Computed values

## Mo<sub>3</sub>AlV<sub>4</sub> (Fmmm)
HISS results
calculated electronic band gap: 0.00 eV